Calculated properties

At the r2SCAN on r2SCAN+rVV10 geometries level, the reaction Al-N + NH3 → Al-NH2 + H-N of one molecule with one Al-N bond in amorphous AlN (at one 1.84 Å bond picked as typical, with the attacked Al bonded to 4 N, and the leaving N to 4 Al at angles of 85°, 126° and 129° to the bond) (remark: the same calculation in r2SCAN+rVV10 missed its lab check on reaction energies; a learned potential made the glass; other bonds change too; the search is unsure in glasses with a metal; the attacked bond doesn't fully break; includes a lasting rearrangement of the glass) shows a reaction energy relative to the gas-phase molecule and the pristine glass (negative = exothermic) of 2.20 eV.
According to RPBE//rev-vdW-DF2, the reaction SiCl2CH3* → CH3* + SiCl2* on Si-terminated TaSi2(10-12) (remark: not checked against measurements) has a ΔE_rxn (species adsorbed separately) of 0.15 eV.
According to optB88-vdW//rev-vdW-DF2, the reaction CH3CHCH2* → CH3CCH2* + H* on Mo(110) (remark: not checked against measurements) has a ΔE_rxn (species adsorbed separately) of -0.46 eV.
According to r2SCAN+rVV10, the reaction HfCp(NMe2)3 → C11H22HfN3* + H* (by C-H scission; HfCp(NMe2)3 = (cyclopentadienyl)tris(dimethylamido)hafnium) on Ru(0001) (clean surface) (in-plane cell area 1.01 nm²) (remark: not checked against measurements) has an E(adsorbed products) − E(separated reactants) of -4.08 eV.
At the rev-vdW-DF2 level, the reaction acac* → CH3C(O)CHC(CH2)O* + H* on Si-terminated NiSi2(111) (acac: acetylacetonate) (remark: not checked against measurements) shows a ΔE_rxn (species adsorbed separately) of 0.02 eV.
According to optB88-vdW//rev-vdW-DF2, SiBr3I(ads) → SiBr3(ads) + I(ads) on hexagonal MoSi2(10-11) (Si termination) (remark: not checked against measurements; the surface itself rearranges) has a ΔE_rxn (species adsorbed separately) of -1.15 eV.
According to RPBE//r2SCAN+rVV10, the etch step *WF3 + *F → WF4(g) (the W is an adatom, and takes F from the terrace) on W(110) with 8.0 F per nm² on its terrace (1.13 nm² cell) (remark: not checked against measurements; a structure isn't fully relaxed) has a reaction energy to the separated products of 2.67 eV and a desorption energy of the gaseous reaction product of 2.55 eV.
According to optB88-vdW//rev-vdW-DF2, the reaction CH2CH* → C2H2* + H* on Ni/Si-terminated NiSi(010) (axes b < a < c) (remark: not checked against measurements) has a ΔE_rxn (species adsorbed separately) of -0.07 eV.
At the RPBE//r2SCAN+rVV10 level, the reaction O-H* + (O)2GaEt* → (O)3Ga* + C2H6 (later ligand exchange; following O-H* + GaEt3 → O-GaEt2* + C2H6 and then O-H* + O-GaEt2* → (O)2GaEt* + C2H6; the grafted Ga is bonded to two O of the surface) on amorphous SiO2 surface with an OH density of 4.1 nm⁻² (in-plane supercell area 1.45 nm²) (remark: not checked against measurements; may be largely strain; one patch of a glass that a learned potential made) shows a reaction energy to the separated products of 0.71 eV, a reaction energy with products still adsorbed of 0.74 eV and an energy cost of desorbing the gaseous product from the surface of -0.02 eV.
According to RPBE//rev-vdW-DF2, the reaction SiH3SiH2* → SiH3* + SiH2* on Si-terminated MnP-type RhSi(011) (axes b < a < c) (remark: not checked against measurements; an adsorbate has partly split) has a ΔE_rxn (species adsorbed separately) of -0.39 eV.
According to PBE0-D3(BJ) on r2SCAN+rVV10 geometries, the reaction Si-C + HF → Si-F + H-C of one molecule with one Si-C bond in Si46N32C26H28 model of a-SiCN:H at 21 at% H (at one 2.03 Å Si–C bond selected for a low transition-state energy, attacked Si coordinated by 2 N and 2 C, leaving C by 4 Si at 112°, 121° and 131° to that bond) (remark: the same calculation in r2SCAN+rVV10 missed its lab check on reaction energies; the glass is a bond-switching model; this glass's gap and easiest reactions may be those of defects) has a reaction energy relative to the gas-phase molecule and the pristine glass (negative = exothermic) of -1.75 eV.
At the optB88-vdW//rev-vdW-DF2 level, Al(CH3)3Cl* + Rh(CO)2* → Al(CH3)2Cl* + Rh(CH3)(CO)2* on RhAl(110) (Al/Rh termination) (remark: this method puts whole depositions too far uphill; a pose with a barely broken bond is lower) shows a ΔE_rxn (species adsorbed separately) of -0.33 eV.
According to r2SCAN+rVV10, the etch step H(g) → H (on its neighbour Si), with the surface's Si-Si parted (the first reaction of H• near the Si-Si back bond of (*Si)2(*SiH)SiH) on Si(100)-(2×1), with one H on each dimer atom (1.18 nm² cell) (remark: not checked against measurements) has a reaction energy relative to the separated reactants of -1.02 eV.
At the optB88-vdW//r2SCAN+rVV10 level, the reaction SiMe3(NMe2) → SiC5H15N(H)* (in which the surface's O-H bond parts, with what it took from the surface in brackets; SiMe3(NMe2) = (dimethylamino)trimethylsilane) on hydroxylated rutile SnO2(110), with 4.7 terminal OH and 4.7 bridging OH per nm² (in-plane cell area 1.29 nm²) (remark: not checked against measurements; sensitive to the slab's thickness) shows an E(adsorbed products) − E(separated reactants) of -1.09 eV.
According to r2SCAN on r2SCAN+rVV10 geometries, the reaction Si-O + NH3 → Si-NH2 + H-O of one molecule with one Si-O bond in amorphous MgSiO3 network (attack on Si with 4 O ligands, at one bond of length 1.65 Å selected for a low TS, leaving O attached to 1 Si and 2 Mg at 93° and 113° relative to the bond) (remark: the same calculation in r2SCAN+rVV10 missed its lab check on reaction energies; a learned potential made the glass; other bonds change too; the search is unsure in glasses with a metal) has a reaction energy relative to the gas-phase molecule and the pristine glass (negative = exothermic) of 0.66 eV.
At the r2SCAN+rVV10 level, the reaction N-H* + Ru(tmm)(CO)3 → N-Ru(CO)3(tmm·H)* (Ru(tmm)(CO)3 = tricarbonyl(trimethylenemethane)ruthenium) at a full inhibitor layer of CF3COOH (bound by CF3COOH + NH2* → C2O2F3* + NH3; 3.4 per nm²), less one molecule per cell, on amorphous Si3N4 with 4.3 NH2 and 4.3 NH per nm² (1.16 nm² cell) (remark: not checked against measurements; its edge-sharing tetrahedra may be unusually reactive; one patch of a glass that a learned potential made; the slab has a lower form) shows an E(adsorbed products) − E(separated reactants) of -0.03 eV.
At the optB88-vdW//rev-vdW-DF2 level, the decomposition of chemisorbed or physisorbed CH3C(O)CHCCH to surface-bound CH3CCHCCH and O on Al/Ir-terminated IrAl(110) (remark: not checked against measurements) shows a ΔE_rxn (species adsorbed separately) of 0.13 eV.
At the rev-vdW-DF2 level, ScBr3* + AlH2* → AlH2Br* + ScBr2* on Al3Sc(111) (Al/Sc termination) (remark: this method puts whole depositions too far uphill) shows a ΔE_rxn (species adsorbed separately) of 1.09 eV.
At the ωB97M-V//r2SCAN+rVV10 level, the reaction O-H* + Si(nPr)(OMe)3 → O-Si(nPr)(OMe)2* + MeOH (Si(nPr)(OMe)3 = trimethoxy(propyl)silane) on amorphous HfO2 with 6.7 OH per nm² (1.19 nm² cell) (remark: not checked against measurements; one patch of a glass that a learned potential made; other bonds change too) shows an E(adsorbed products) − E(separated reactants) of -1.66 eV, an overall energy change of reaction from isolated reactants to isolated products of -0.83 eV and a reaction energy for desorption of the gaseous product of 0.83 eV.
At the r2SCAN+rVV10 level, the reaction In (second layer) + Si (top layer) → In (top layer) + Si (second layer) (direct exchange between the top two layers; the two bonded atoms swap places directly, with no adatom or vacancy to help) on bare Si(001)-(2×1) surface, biaxial strain +1.5% (in-plane supercell area 2.44 nm²) (remark: not checked against measurements) shows an energy change of the reaction of -0.61 eV.
At the r2SCAN+rVV10 level, the etch step (*Ge)2(*GeH)SiH + H2O2(g) → (*Ge)2SiH(OH) + *GeH(OH) (H2O2 breaking the Si-Ge dimer bond) on Si0.5Ge0.5(100) (2×1) reconstruction with one H on each atom of the dimers (starting geometry around one Si atom: Si-H bond of 1.49 Å, Si-Ge bonds of 2.38, 2.39 and 2.44 Å, in a cell of 1.22 nm²) (remark: not checked against measurements; one random arrangement of the alloy) shows a reaction energy relative to the separated reactants of -4.66 eV.
At the r2SCAN+rVV10//rev-vdW-DF2 level, the reaction CH* → C* + H* on Rh(111) precovered with 6.0 I per nm² (1.01 nm² cell) (remark: not checked against measurements; the slab's lower magnetic state isn't used) shows a ΔE_rxn (species adsorbed separately) of 0.63 eV.
According to rev-vdW-DF2//r2SCAN+rVV10, the reaction HfCp(NMe2)3 → Hf(C5H5)(NMe2)2* + NMe2* (HfCp(NMe2)3 = (cyclopentadienyl)tris(dimethylamido)hafnium) at a full inhibitor layer of pyrrole (bound by pyrrole → C4H4N* + ½ H2; 4.0 per nm²), less one molecule per cell, on Cu(111) (clean surface) (in-plane cell area 1.48 nm²) (remark: not checked against measurements; a surface atom is drawn up, over an unknown barrier; the inhibitors move aside, over an unknown barrier) has an E(adsorbed products) − E(separated reactants) of -0.16 eV.
According to r2SCAN+rVV10//rev-vdW-DF2, the dissociation of MoO(OH)* into MoO* and OH* on Mo/N-terminated β-Mo2N(001) (remark: this method puts whole depositions too far uphill) has a ΔE_rxn (species adsorbed separately) of 1.48 eV.
According to r2SCAN+rVV10//rev-vdW-DF2, the reaction cyclo[C(CF3)CHC(CF3)OSiHO]* → SiHOC(CF3)(CHC(CF3)(O))* on Ir(211) (remark: not checked against measurements) has a ΔE_rxn (species adsorbed separately) of 0.40 eV.
According to RPBE//rev-vdW-DF2, the reaction CH2CNH* → CH2CN* + H* on Si-terminated CoSi2(111) (remark: not checked against measurements) has a ΔE_rxn (species adsorbed separately) of 0.58 eV.
At the r2SCAN+rVV10//rev-vdW-DF2 level, splitting of CH3C(CH)CH2* into CH3CCH2* + CH* on the mixed nitrogen/titanium-terminated TiN(100) surface (remark: not checked against measurements) shows a ΔE_rxn (species adsorbed separately) of 1.20 eV.
According to RPBE//rev-vdW-DF2, the reaction tmeda* + O* → CH3N(CH3)CH2CHN(CH3)CH3* + OH* on Co(0001) (tmeda: tetramethylethylenediamine) (remark: not checked against measurements) has a ΔE_rxn (species adsorbed separately) of 0.25 eV.
At the r2SCAN+rVV10//rev-vdW-DF2 level, bond scission in SiClN(C(CH3)(NCH(CH3)2))(CH(CH3)2)* giving iPr-amd* + SiCl* on CoSi(100) with mixed Co/Si termination (iPr-amd: N,N'-diisopropylacetamidinate) (remark: not checked against measurements; the slab's lower magnetic state isn't used) shows a ΔE_rxn (species adsorbed separately) of -0.27 eV.
At the rev-vdW-DF2//r2SCAN+rVV10 level, the etch step *AgBr + *Br → AgBr2(g) (the Ag is an adatom, and takes Br from the terrace) on Ag(111) with 0.9 Br/nm² on the terrace (1.15 nm² slab cell) (remark: not checked against measurements; its electronic state is in doubt; the open-shell product is less sure) shows a reaction energy to the separated products of 3.07 eV, a desorption energy of the gaseous reaction product of 3.07 eV and an energy to desorb the gaseous product from its lowest-energy adsorbed form found of 3.20 eV.
At the RPBE//rev-vdW-DF2 level, the reaction AlH(iPr-amd)* → AlH* + iPr-amd* on Al-terminated θ-CuAl2(001) (iPr-amd: N,N'-diisopropylacetamidinate) (remark: this method puts whole depositions too far uphill) shows a ΔE_rxn (species adsorbed separately) of -0.45 eV.
According to r2SCAN+rVV10, the reaction O-H* + ZrCl4 → O-ZrCl3* + HCl (first ligand exchange) on hydroxylated α-Al2O3(0001) surface (15.3 bridging OH nm⁻²) (in-plane supercell area 1.37 nm²) (remark: not checked against measurements; other bonds change too) has a reaction energy after desorption of the gaseous product, relative to the separated reactants of -1.67 eV, a product-complex energy relative to the separated reactants (products adsorbed, not yet desorbed) of -2.37 eV and an energy cost of desorbing the gaseous product from the surface of 0.70 eV.